Calculated properties

Calculations on Zn2InGaO5 (space group P63/mmc) with r²SCAN, harmonic yield a root-mean-square displacement of In along one axis at 298 K by r2SCAN of 0.0677 Å.